{"compound": "Sn2Pt3S2Se8", "space_group": "P3m1", "method": "rVV10", "density of states within about 0.4 eV of the Fermi level [states/eV per atom]": 0.218}
{"compound": "Au3Cu", "space_group": "Pm-3m", "method": "vdW-DF3-opt1", "density of states within about 0.4 eV of the Fermi level [states/eV per atom]": 0.293}
{"compound": "InBP2", "space_group": "R3m, rhombohedral", "system": "S on the P site (next to 3 B), with 6.25% sulfur", "method": "DFT (PBEsol)", "remark": "doubtful: the cells may differ in a second way, such as a distortion that only some of them made, so their differences needn't come from the stated change", "density of states within about 0.4 eV of the Fermi level [states/eV per atom]": 0.145}
{"compound": "Ti2PdSi2", "space_group": "C2/m", "system": "neutral Pd-on-Ti antisite (site 1 of 2), 30-atom cell", "method": "hybrid DFT (HSE06)", "density of states within about 0.4 eV of the Fermi level [states/eV per atom]": 0.397}
{"compound": "PdAu2Cu4Sn5", "space_group": "P3m1", "system": "Mn substituting for Cu (site 1 of 4), 1 in 12", "method": "HSE12s", "density of states within about 0.4 eV of the Fermi level [states/eV per atom]": 0.340, "spin polarisation near the Fermi level [%]": -1.98, "largest spin moment on one atom [μB]": 4.248}
{"compound": "HfPtAl", "space_group": "P31m, trigonal", "system": "neutral Pt vacancy defect (next to 6 Al and 3 Hf), simulation box of 27 atoms", "method": "TPSS", "density of states within about 0.4 eV of the Fermi level [states/eV per atom]": 0.483}
{"compound": "CoGaGe", "space_group": "Pnma, orthorhombic", "system": "As on the Ge site, with 12.5% arsenic", "method": "DFT (PBEsol)", "density of states within about 0.4 eV of the Fermi level [states/eV per atom]": 0.584}
{"compound": "YW4O12", "space_group": "I4/mmm", "method": "DFT (r2SCAN)", "density of states within about 0.4 eV of the Fermi level [states/eV per atom]": 0.209}
{"compound": "MgCo6P4", "space_group": "P-6m2, hexagonal", "system": "As on the P site (9-fold site), substitution level 1/12", "method": "DFT (LDA)", "density of states within about 0.4 eV of the Fermi level [states/eV per atom]": 0.600}
{"compound": "Sr2Ni4SnSb3", "space_group": "P-4m2, tetragonal", "system": "neutral antisite Ni on the Sb sublattice (4-fold site), simulation box of 30 atoms", "method": "hybrid DFT (HSE06)", "density of states within about 0.4 eV of the Fermi level [states/eV per atom]": 0.462}
{"compound": "HfOsP", "space_group": "P31m", "system": "neutral Os-on-Hf antisite, 27-atom cell", "method": "DFT (PBEsol)", "density of states within about 0.4 eV of the Fermi level [states/eV per atom]": 0.424}
{"compound": "Ag3TeSe4", "space_group": "Pmn21, orthorhombic", "method": "DFT (r2SCAN)", "density of states within about 0.4 eV of the Fermi level [states/eV per atom]": 0.417}